Calculated properties

crystal  case  method  remark  apparent activation energy relative to the separated neutral dangling bond and gas-phase HF [eV]  reaction energy at infinite separation of reactants and products [eV]
a Ga dangling bond (backed by two As and one O) near the interface of Al2O3 on Ga-terminated GaAs(001)  0.8 Å into the GaAs from interface 1, the upper cation-terminated (001) face of GaAs against Al2O3, total charge 0, reaction: Ga• + HF → Ga-F + H  r²SCAN+rVV10  one path at one site in one model; the released atom ends up bonded, not free; not checked against measurements  -0.30  -0.06